Calculated properties

When ScAg2(110) (I4/mmm, #139) is calculated with PET-MAD, the non-dissociative H2O adsorption energy for structures optimised and evaluated with a machine-learning interatomic potential is -1.10 eV.